At the PET-MAD-S 1.6 (machine-learned potential) level, Y2AuCu [P4/mmm] shows a formation energy from the elements of -0.58 eV per atom.

At the GGA-PBEsol level, Au1 Cl6 Cs2 Cu1 [No. 139] shows a min. optical phonon freq. at Γ (imag. as negative) of 44.33 cm⁻¹.

At the LAK level, Li1 Pt2 Ru1 [No. 123] shows a formation energy from the elements of -0.24 eV per atom.

According to r2SCAN+D3(BJ), GaBP2 [Cm] has a conduction-band effective mass of 0.31 m_0.

At the r²SCAN level, silver aluminum sulfide [No. 194] shows a density of 4.202 g/cc, a nearest-neighbor distance averaged over all atoms of 2.372 Å, an a-axis lattice constant of 3.529 Å, a c of 14.57 Å and an average distance from the S site to its 4 nearest neighbors of 2.396 Å. Measurements on AgAlS2 (chalcopyrite, I-42d) find a density of 3.94 g/cm³.

At the GGA-PBEsol level, MgTaIr2 [P4/mmm] shows a Debye temperature Θ_D from the average sound velocity of 314.1 K.

According to HSE, Au1 Bi1 Na1 Rb1 [No. 40] has a theoretical energy gap of 1.08 eV.

According to GGA-PBEsol, Ga3 O7 V1 [No. 160] (+2% equibiaxial strain in (11-20), other strain components zero) has a min. optical phonon freq. at Γ (imag. as negative) of 59.53 cm⁻¹, a mean high-frequency relative permittivity of 4.245 and a long-wavelength refractive index n_∞ averaged over polarisation directions of 2.060.